DFT results

With B3LYP-D4/C-PCM, we obtain for the second transition state in the aqueous cleavage of the Ti-O bond of Ti(OH)3-OTi(OH)3 (a cluster model of TiO2) by HF (1 further explicit water, etchant at 1 mol/L, a path on which the metal first binds the new group; at this point: Ti-O breaks) a titanium–oxygen separation along the bond to the leaving group of 2.840 Å and a magnitude of the imaginary wavenumber of 61 cm⁻¹.